Simulation summary

When a C11b niobium disilicide(001) slab (t_film = 8.2 Å) is calculated with PET-OMat-S (machine-learned potential), the surface energy σ is 1.8 J/m2.